Simulation summary

PET-OMat-S (machine-learned potential) run on AuBe5-type ZrNi5 (space group F-43m), zirconium-site titanium, substitution level 1/4 finished: energy of substitution = 0.7 eV